Simulation summary

* m-HfO2, Se substitutional on O, charge -1, spin 1/2, on the O site with 3 Hf at a mean 2.08 Å, about C1 symmetry, nucleus: Hf with 7 O at 2.05 to 2.27 Å, 5.53 Å from the atom with the most spin: DFT-HSE06 (remark: hardly checked against measurements for such a metal; the orbital term is left out, and may be large; the isotropic part lacks core polarization) A_iso(¹⁷⁷Hf) 10.7 MHz, dipolar ¹⁷⁷Hf hyperfine coupling constant T (A∥ = a_iso + 2T) -0.28 MHz